Simulation summary

r2SCAN+U predicts that FeZrTaO6 in P42nm has a valence-band separation E_v1 − E_v2 within the VBM spin channel of 0.18 eV.
r2SCAN+U predicts that V4O7F5 in P1 has a valence-band separation E_v1 − E_v2 within the VBM spin channel of 1.08 eV.
r2SCAN+U+rVV10 predicts that triclinic MoTlHCl6 in P1 has a valence-band separation E_v1 − E_v2 within the VBM spin channel of 0.11 eV.
r2SCAN+U predicts that monoclinic HfCoCa2O6 in P21/c has a valence-band separation E_v1 − E_v2 within the VBM spin channel of 0.00 eV.
r2SCAN+U predicts that monoclinic NiPO4 in P21/c has a valence-band separation E_v1 − E_v2 within the VBM spin channel of 0.00 eV.
r2SCAN+rVV10 gives TlCuRhBr6 in C2 a valence-band separation E_v1 − E_v2 within the VBM spin channel of 0.07 eV.
r2SCAN predicts that trigonal RhK2F6 in P-3m1 has a valence-band separation E_v1 − E_v2 within the VBM spin channel of 0.00 eV.
r2SCAN+U gives MoO(PO4) in Cc a valence-band separation E_v1 − E_v2 within the VBM spin channel of 0.00 eV.
r2SCAN gives RuSiP3O11 in R-3c a valence-band separation E_v1 − E_v2 within the VBM spin channel of 0.02 eV.
r2SCAN+U gives tetragonal MnFr2F4 in I4/mmm a valence-band separation E_v1 − E_v2 within the VBM spin channel of 0.47 eV.
r2SCAN predicts that monoclinic IrY2SrO6 in P21/c has a valence-band separation E_v1 − E_v2 within the VBM spin channel of 0.00 eV.
r2SCAN+rVV10 predicts that AgMn2InSe4 in I-42m has a valence-band separation E_v1 − E_v2 within the VBM spin channel of 0.04 eV.
r2SCAN predicts that monoclinic SnEuF7 in P21/c has a valence-band separation E_v1 − E_v2 within the VBM spin channel of 0.00 eV and a separation of the valence-band edges of the two spin channels of 1.20 eV.
r2SCAN+rVV10 gives tetragonal VNa4S4 in I-42m a valence-band separation E_v1 − E_v2 within the VBM spin channel of 1.49 eV.
r2SCAN+U gives monoclinic CeCa2RbCl8 in P2/m a valence-band separation E_v1 − E_v2 within the VBM spin channel of 1.42 eV and a separation of the valence-band edges of the two spin channels of 1.42 eV.
r2SCAN gives orthorhombic CoScH3 in Cmcm a valence-band separation E_v1 − E_v2 within the VBM spin channel of 0.09 eV.
r2SCAN+U predicts that Cu2GaCrO4 in P-3m1 has a valence-band separation E_v1 − E_v2 within the VBM spin channel of 0.00 eV.
r2SCAN+U gives La3Ga2CrO9 in P-3m1 a valence-band separation E_v1 − E_v2 within the VBM spin channel of 0.05 eV.
r2SCAN+U predicts that monoclinic FeLiSi2O6 in C2/c has a valence-band separation E_v1 − E_v2 within the VBM spin channel of 0.00 eV.
r2SCAN gives hexagonal CrGaLa3S7 in P63 a valence-band separation E_v1 − E_v2 within the VBM spin channel of 0.00 eV.
r2SCAN predicts that monoclinic AlMnLiH6 in P21/c has a valence-band separation E_v1 − E_v2 within the VBM spin channel of 0.00 eV.
r2SCAN+U predicts that K3Sr2UO6 in C2/m has a valence-band separation E_v1 − E_v2 within the VBM spin channel of 1.54 eV and a separation of the valence-band edges of the two spin channels of 1.48 eV.
r2SCAN+rVV10 gives monoclinic PuScCsBr6 in C2 a valence-band separation E_v1 − E_v2 within the VBM spin channel of 0.00 eV.
r2SCAN+U gives monoclinic WBaF7 in P21/m a valence-band separation E_v1 − E_v2 within the VBM spin channel of 0.00 eV.
r2SCAN gives cubic IrZnRa2O6 in Fm-3m a valence-band separation E_v1 − E_v2 within the VBM spin channel of 0.00 eV.
r2SCAN gives SbP4O12 in C2/c a valence-band separation E_v1 − E_v2 within the VBM spin channel of 0.00 eV.
r2SCAN+rVV10 gives RbLiNpBr5 in C2/c a valence-band separation E_v1 − E_v2 within the VBM spin channel of 0.07 eV.
r2SCAN+U predicts that monoclinic HgMnSe2O8 in C2/m has a valence-band separation E_v1 − E_v2 within the VBM spin channel of 0.28 eV.
r2SCAN gives orthorhombic NiLiN in Pmc21 a valence-band separation E_v1 − E_v2 within the VBM spin channel of 0.47 eV.
r2SCAN gives orthorhombic ErCmS3 in Cmcm a valence-band separation E_v1 − E_v2 within the VBM spin channel of 0.28 eV.
r2SCAN+U predicts that NiPt2F8 in C2/m has a valence-band separation E_v1 − E_v2 within the VBM spin channel of 0.01 eV.
r2SCAN+U gives monoclinic AlFeLi4O6 in C2 a valence-band separation E_v1 − E_v2 within the VBM spin channel of 0.00 eV.